At the r2SCAN+rVV10 level, rhombohedral GdH$_{2}$Cl [R$\bar{3}$m] shows an E$_{exfol}$ of 14.2 meV Å⁻². According to r2SCAN+rVV10, orthorhombic Pb$_{3}$TiO$_{5}$ [Pmm2] has an E$_{exfol}$ of 59.4 meV Å⁻².